| Compound | Case | Method | Remark | WF of the uncoated surface [eV] |
|---|---|---|---|---|
| bare Ir(111) surface | ordered monolayer of the sulfonic acid C4H10O3S (R-SO3H → RSO3* + ½ H2, R = butyl), 4.49 molecules per square nanometre, with 2 in the computational cell | r2SCAN+rVV10 on rev-vdW-DF2 geometries | not checked against measurements | 5.64 |